Calculated properties

[r2SCAN] L12 TiAl3 (space group Pm-3m), W substituting for Ti, 6.25% W: a = 3.953 Å, average distance from the dopant site to its 12 nearest neighbors = 2.784 Å, volumetric strain based on volume per atom = -0.241 %
[r2SCAN] Pd2SrSi2(1 0 0) surface (space group I4/mmm), 4.3 Å slab: nearest-neighbor distance averaged over all atoms = 2.530 Å, distance between the top and bottom atomic planes of the slab = 2.399 Å, shortest nearest-neighbor distance = 2.393 Å
[LDA] In2Ni6N(1 1 1) surface (space group Fm-3m), 8.7 Å slab (remark: doubtful: it includes the strain energy of another functional's geometry): surface energy σ = 1.72 J/m²
[HSE06] CaF2-type nickel disilicide(3 1 1) surface, 14.6 Å slab: E_vac − EF = 5.00 eV [expt.: NiSi2 (Fm-3m): work function = 5.03 eV]
[SCAN+rVV10] VSe2 (space group P-6m2), sheet, 2 layers: electron affinity χ = 5.28 eV
[mBEEF] Nb2ZrCN2 (space group P-3m1), tantalum dopant on a zirconium site (Ta_Zr), sublattice concentration 1/4 (remark: doubtful: it includes the strain energy of another functional's geometry): substitutional energy = 2.15 eV
[MACE-MPA-0 (machine-learned potential)] Al2Ni3 (space group Fdd2): volume = 11.8 A^3/atom
[HISS+SOC] orthorhombic CsMnO4 (space group Pnma), (001) surface, 7.9 Å film: calculated Eg^dir = 4.322 eV
[HSE06] AgCuSc2O4 (space group P2/m): mass density = 5.033 g/cc, nearest-neighbor distance averaged over all atoms = 1.987 Å, average bond length from Cu to its 2 closest atoms = 1.877 Å, average bond length from Ag to its 2 closest atoms = 2.032 Å
[HSE06] Ta2TiGe6 (space group C222) (remark: doubtful: it includes the strain energy of another functional's geometry): formation energy from the elements = -0.35 eV/atom
[r2SCAN] Ni5GaBi (space group P4/mmm), In substituting for Bi, 1 in 4: substitutional energy = -0.31 eV
[HISS+SOC] sodium monouranate (Na2UO4) (space group Pbam), (1 0 0) surface plane, 14.2 Å slab: calculated energy band gap = 4.15 eV
[LDA] D4-ordered silver antimony telluride(1 1 0) surface, 9.0 Å slab (remark: doubtful: it includes the strain energy of another functional's geometry): surface energy σ = 0.37 J/m²
[SevenNet-l3i5 (machine-learned potential)] NiRu2IrLa2 (space group C2/m): polycrystalline shear modulus in the Voigt-Reuss-Hill approximation = 30.13 GPa, aggregate Young's modulus Y (VRH) = 83.97 GPa, maximum phonon frequency at Γ (simulation cell) = 200.7 cm-1, enthalpy of mixing ΔH_mix from the R-3m end members La2Ru3Ni and La2Ir3Ni = -9.938 meV/atom, Poisson's ratio (Hill) = 0.394, polycrystalline longitudinal sound velocity = 3.994 km s⁻¹
[LDA] Cr2MnAg2S6(0 1 0) surface (space group C2/m), 5.1 Å slab: maximum local spin moment = 2.993 μ_B
[PBEsol] Ni9Mn2Sb (space group P4/mmm), neutral antisite antimony on the manganese sublattice (Sb_Mn), 48-atom supercell: avg. 1NN radial relaxation around the defect (+ outward, − inward) = 0.060 Å, maximum change in position of a host atom = 0.069 Å
[HSE06] ScRbGeBr6(11-20) surface (space group P312), 3.5 Å slab: calculated energy band gap = 3.68 eV
[r2SCAN+rVV10] molybdite (molybdenum trioxide), silver dopant on a molybdenum site (Ag_Mo), doped with 25% silver (remark: doubtful: the moment doesn't fit the electron count, so bands are partly filled on this k-mesh): total spin magnetic moment of the cell = 2.837 μ_B, maximum local spin moment = 0.971 μ_B
[HSE06] Ga2Mn2Se5 (space group P-3m1), nanosheet, 1L (remark: not the ground state): ionization potential (IP) = 4.52 eV
[r2SCAN+SOC] AlIr2TiY(1 0 0) surface (space group I-4m2), 8.0 Å slab: surface energy σ = 1.77 J/m²
[HSE06] TiRh6Al5 (space group Cmmm), (010) surface, 19.0 Å film: calculated energy band gap = 0.00 eV
[r2SCAN+SOC] Ag2Au5(0 0 1) surface (space group C2/c), 7.5 Å slab: E_vac − EF = 4.72 eV
[HSE06] ZnTi3N (space group Pm-3m): DOS within ~0.4 eV of EF = 0.480 states/eV per atom
[PET-OMat-S (machine-learned potential)] InAg2 (space group Pnma), neutral antisite indium on the silver sublattice (In_Ag) (site 1 of 2), supercell of 24 atoms, under silver-rich conditions: energy of formation = 0.37 eV
[HSE06] Mg2Si2PAs3 (space group C2): calculated largest gap near EF = 1.837 eV, calculated E_LUMO − E_HOMO = 1.837 eV
[r2SCAN] Pd2Se3, neutral antisite palladium on the selenium sublattice (Pd_Se) (3-fold site) in a sheet, 20-atom supercell: calculated largest gap near EF = 0.285 eV, calculated E_LUMO − E_HOMO = 0.285 eV
[r2SCAN] La2YScO6 (space group Pm): a = 6.083 Å, cell length b = 3.961 Å, c-axis lattice parameter = 6.241 Å
[MS-B86bl] VNbGe2Sb2 (space group P4mm), neutral niobium vacancy (Vac_Nb), 24-site supercell, all Δμ = 0 relative to the elemental phases (remark: doubtful: it includes the strain energy of another functional's geometry): energy of formation = 2.42 eV
[BLYP+D3(BJ)] lithium nitride (Li3N) (space group P6/mmm), sulfur dopant on a nitrogen site (S_N), sublattice concentration 1/8 (remark: doubtful: the moment doesn't fit the electron count, so bands are partly filled on this k-mesh): total spin magnetic moment of the cell = 0.630 μ_B, maximum local spin moment = 0.047 μ_B
[r2SCAN] GaIn4As3Sb2 (space group Cm), neutral antimony vacancy (V_Sb) (next to 1 Ga and 3 In), 30-atom supercell (remark: doubtful: the moment doesn't fit the electron count, so bands are partly filled on this k-mesh): total spin magnetic moment of the cell = 0.875 μ_B, maximum local spin moment = 0.089 μ_B
[HSE06] zinc tantalate (ZnTa2O6) (space group P42/mnm), hafnium dopant on a tantalum site (Hf_Ta), sublattice concentration 1/8 (remark: doubtful: it includes the strain energy of another functional's geometry): substitutional energy = 1.37 eV
[r2SCAN] RbCs3S2 (space group P-4m2), neutral sulfur vacancy (V_S), 24-atom supercell: avg. 1NN radial relaxation around the defect (+ outward, − inward) = 0.156 Å, maximum change in position of a host atom = 0.237 Å